{"formula": "ordered TiBr1.5Cl2.5", "sg": "P1, #1", "xc": "vdW-DF-cx", "volume [Å³ per atom]": 26.5}
{"formula": "ordered Sn0.5Ge0.5S", "sg": "Pmc21, #26", "case": "2D sheet, layer count 2", "xc": "HSE06@PBE", "calculated band gap [eV]": 1.45}
{"formula": "(100)-oriented ZnNiCaP2 surface", "sg": "I-4m2, #119", "case": "d_slab = 3.9 Å", "xc": "PBE+rVV10L", "remark": "doubtful: it includes the strain energy of another functional's geometry", "surface energy [J/m²]": 0.90}
{"formula": "MgGeN2", "sg": "R-3m", "xc": "PBE+D3", "remark": "doubtful: it includes the strain energy of another functional's geometry", "formation energy [eV per atom]": -0.43}
{"formula": "(10-10)-oriented α-GaN surface", "case": "d_slab = 5.5 Å", "xc": "r2SCAN meta-GGA", "remark": "doubtful: it includes the strain energy of another functional's geometry", "surface energy [J/m²]": 1.92}
{"formula": "Sr2SbPSe6", "case": "2D sheet", "xc": "PBE+D3", "remark": "doubtful", "electron affinity [eV]": 4.61}
{"formula": "(110)-oriented SnSSe surface", "sg": "I41md, #109", "case": "d_slab = 5.3 Å", "xc": "DFT-LDA", "electron affinity [eV]": 4.89}
{"formula": "(100)-oriented ZnCd2S2Se surface", "sg": "I-4m2, #119", "case": "d_slab = 6.1 Å", "xc": "rev-vdW-DF2", "electron affinity [eV]": 4.19}
{"formula": "Ru", "sg": "Fm-3m", "case": "(111) surface, 8.8 Å film", "experiment": "Ru (hcp, P63/mmc): work function = 4.52 eV (photoelectric)", "xc": "DFT (PBE)", "work function [eV]": 4.91}
{"formula": "AlGa7P6Sb2", "sg": "Pm, #6", "case": "neutral Ga_Sb (next to 2 Al and 2 Ga), 32-atom supercell", "xc": "HSEsol", "largest spin moment on one atom [μB]": 0.000}
{"formula": "Ga2In2Se3Te", "sg": "Pm, #6", "case": "2D sheet, layer count 2", "xc": "HSE06@PBE", "calculated smallest direct gap [eV]": 1.612}
{"formula": "(100)-oriented rutile CrO2 surface", "case": "d_slab = 11.0 Å", "xc": "DFT (PBEsol)", "surface energy [J/m²]": 1.19}